Al3GaGe4Se4 [Pm] by HSE06+D3(BJ) (remark: doubtful: it includes the strain energy of another functional's geometry) → ΔH<sub>mix</sub> relative to GaGeSe (R-3m) and AlGeSe (R-3m) -1.715 meV per atom